Computed values

1. Sc6Co5Al7 (P63/mcm, #193): r²SCAN atomic volume 15.6 Å³ per atom
2. Ca2GdBiO6 (R3, #146): r²SCAN Vzz(Gd) 6.22 ×10²¹ V/m², electric field gradient asymmetry η at the gadolinium nucleus 0.00, Gd NQCC (absolute value) 191 MHz, position of the highest-frequency peak in the gadolinium NQR spectrum 95.6 MHz, Vzz(Bi) 2.31 ×10²¹ V/m², electric field gradient asymmetry η at the bismuth nucleus 0.00
3. KNaCd2Br6 (R3, #146): r2SCAN+rVV10 Cd–Br nearest-neighbor distance 2.74 Å, Na–Br nearest-neighbor distance 2.99 Å, K–Br nearest-neighbor distance 3.13 Å
4. Tm15S22 (C2/m, #12): r²SCAN free-carrier plasma energy without interband screening 1.27 eV, minimum unscreened ħω_p over polarizations 0.32 eV, lowest plasmon frequency 0.76 eV, interband absorption edge 2.65 eV, optical transparency window width ΔE above the plasmon 1.89 eV, percentage of solar radiation absorbed by an opaque slab 80 %
5. Sr2MgAu (Amm2, #38): r²SCAN bulk modulus B 27 GPa
6. YSc2Sb (Cmcm): r2SCAN+rVV10 formation energy -0.69 eV atom⁻¹
7. C8H2ClIN2S2Se2 (Pc): r2SCAN+rVV10 shifted to the HSE06 gap long-wavelength refractive index 2.17, high-frequency dielectric constant ε∞ 4.71, RI at 589 nm 2.47, optical birefringence (λ → ∞) 0.444, birefringence at 589 nm 0.713, threshold energy for direct absorption of 1 per micrometer 2.37 eV
8. Ti5CuGa3 (P63/mcm): r²SCAN largest magnetic moment from the spin density integrated over an atomic sphere 0.52 μB
9. K6NpO6 (R-3, #148): r²SCAN μ_0M_s 0.048 T
10. MgIn2Sn3 (Cmmm): r²SCAN Mg–Sn nearest-neighbor distance 3.04 Å, In–Sn nearest-neighbor distance 3.12 Å
11. Na2Ti2As2O (I4/mmm, #139): HSE06 maximum magnitude of the atomic-sphere moment μ(Ti) 0.55 μB
12. Sc5RuIn4 (P4/mmm, #123): r²SCAN N(EF) 0.53 per eV per atom
13. PdCd2Ga (P63/mmc, #194): r²SCAN Pd–Ga nearest-neighbor distance 2.54 Å, first-neighbor distance r(Cd–Cd) 2.89 Å
14. Sr2NiCu3Sn4 (P-4m2, #115): r²SCAN orbital-resolved DOS at EF for Sr 4d (eV⁻¹ per Sr atom) 0.44, orbital-resolved DOS at EF for Ni 3d (eV⁻¹ per Ni atom) 0.71, orbital-resolved DOS at EF for Cu 3d (eV⁻¹ per Cu atom) 0.11, orbital-resolved DOS at EF for Sn 5s (eV⁻¹ per Sn atom) 0.064, orbital-resolved DOS at EF for Sn 5p (eV⁻¹ per Sn atom) 0.47
15. CaAg2Au10 (Fmmm, #69): r²SCAN Vzz(Ca) 0.43 ×10²¹ V/m², electric field gradient asymmetry η at the calcium nucleus 0.09, Ca NQCC (absolute value) 0.427 MHz, position of the highest-frequency peak in the calcium NQR spectrum 0.091 MHz, Vzz(Ag) 7.26 ×10²¹ V/m², electric field gradient asymmetry η at the silver nucleus 0.76
16. Cu3In (Pmmn, #59): r²SCAN real part of the dielectric function at 633 nm -12, imaginary part of the dielectric constant at a wavelength of 633 nm 3.4
17. Sc3CO2 (Immm): r²SCAN scandium 3d occupation number per atom 1.6, normalized first moment of the occupied Sc 3d projected density of states about EF -4.09 eV, carbon 2p occupation number per atom 3.5, normalized first moment of the occupied C 2p projected density of states about EF -2.97 eV, oxygen 2p occupation number per atom 5.0, normalized first moment of the occupied O 2p projected density of states about EF -6.53 eV
18. TaVCr4 (F-43m, #216): r²SCAN Fermi-level DOS including spin-orbit effects 1.04 per eV per atom, atomization energy per atom with SOC 4.20 eV atom⁻¹
19. Ti4GaAl5 (P4/m, #83): r²SCAN formation energy -0.47 eV atom⁻¹
20. MgNi4Bi (F-43m, #216): r²SCAN first-neighbor distance r(Ni–Ni) 2.43 Å, Mg–Ni nearest-neighbor distance 2.87 Å, Ni–Bi nearest-neighbor distance 2.87 Å
21. AgRe2O2F6 (C2/m, #12): r²SCAN formation energy -1.96 eV atom⁻¹
22. RbNbO3 (rubidium niobate) (P4mm, #99): r²SCAN bulk modulus B 62 GPa
23. Mg4Ag (I4/mmm, #139): r²SCAN real part of the dielectric function at 633 nm -32, imaginary part of the dielectric constant at a wavelength of 633 nm 16
24. ZnMnTi(PO4)3 (Cc, #9): r2SCAN+U μ_0M_s 0.22 T